Computed values

| formula | symmetry | theory | result |
|---|---|---|---|
| MgAs$_{2}$Se$_{4}$ | C2/m | r²SCAN | average Mg Bader charge 1.66 e; average As Bader charge 0.68 e; average Se Bader charge -0.75 e |
| OsSbTe | P21/c | r²SCAN | CBM effective mass 1.40 m₀ |
| InAl$_{4}$Te$_{7}$ | Pmn2$_{1}$ | r2SCAN+rVV10 | CBM effective mass 2.50 m₀ |
| Ni$_{2}$MnBr$_{6}$ | C2/m | HSE06 | magnitude of the largest Mn magnetic moment within atomic spheres 4.54 μ_B; magnitude of the largest Ni magnetic moment within atomic spheres 1.64 μ_B; magnitude of the largest Br magnetic moment within atomic spheres 0.14 μ_B |
| BaNb2O6 | Pmma | r²SCAN | electron effective mass m$_{n}$* (density of states) 2.0 m₀; N$_{C}$ (300 K) 7.1e+19 per cm³; gap to the next-higher conduction band 0.00 eV; valence-band hole effective mass 3.3 m₀; hole DOS effective mass 5.3 m₀; N$_{v}$ at room temperature 3.1e+20 per cm³ |
| cadmium pyrovanadate | P$\bar{1}$ | r²SCAN | average atomic basin volume of cadmium from Bader analysis 14.3 Å3; average atomic basin volume of vanadium from Bader analysis 7.2 Å3; average atomic basin volume of oxygen from Bader analysis 14.0 Å3 |
| CoIr$_{2}$Se$_{6}$ | Pnnm | r²SCAN | atomic volume 19.0 Å³ per atom |
| HfTa$_{2}$N | P4/nmm | r²SCAN | reflectivity (450 nm) 49 %; reflectivity (550 nm) 50 %; reflectivity (633 nm) 62 %; reflectivity (650 nm) 64 % |
| Rb2USe2S2 | Immm | r2SCAN+rVV10 | CBM effective mass 3.40 m₀ |
| C$_{11}$H$_{16}$Cl$_{2}$N$_{2}$OPdS | P$\bar{1}$ | r2SCAN with spin–orbit coupling | valence-band spin splitting Δ$_{v}$ 0.00 meV; k-linear spin-splitting coefficient of the valence band 0.00 eV Å; spin splitting Δ$_{CB}$ 0.00 meV; spin-splitting coefficient α for conduction electrons 0.00 eV Å |
| ZrCo$_{3}$ | R$\bar{3}$m | r²SCAN | μ$_{0M}$ 0.80 T; degree of spin polarisation at the Fermi energy -46 % |
| RbHC4O4Cl6 | C2/c | r2SCAN+rVV10 | elastic constant C$_{44}$ 8.5 GPa; elastic constant C$_{55}$ 9.5 GPa; elastic constant C$_{66}$ 8.4 GPa; elastic constant C$_{15}$ 3.1 GPa; elastic constant C$_{25}$ -3.2 GPa; elastic constant C$_{35}$ 2.3 GPa |
| botallackite (tribasic copper chloride) | - | r2SCAN+U+rVV10 | first-neighbor distance r(O–H) 0.97 Å; first-neighbor distance r(Cu–O) 1.92 Å; first-neighbor distance r(H–Cl) 2.26 Å |
| Y$_{2}$ScN$_{3}$ | P$\bar{3}$m1 | r²SCAN | m$_{n}$* parallel to the (001) plane 0.24 m₀; effective mass of electrons along the crystallographic c axis 0.23 m₀ |
| HfRhIn | P$\bar{6}$2m | r²SCAN | V$_{zz}$(Hf) 7.39 ×10²¹ V/m²; hafnium electric field gradient (EFG) asymmetry parameter 0.87; magnitude of the Hf quadrupole coupling constant 602 MHz; maximum hafnium nuclear quadrupole resonance (NQR) frequency 119 MHz; V$_{zz}$(In) 10.5 ×10²¹ V/m²; indium electric field gradient (EFG) asymmetry parameter 0.16 |
| C$_{6}$H$_{20}$CuMnO$_{16}$ | P$\bar{1}$ | r2SCAN+U+rVV10 | convex hull distance ΔE$_{hull}$ 48 meV/atom; crystallographic density D$_{x}$ 2.10 g/cc |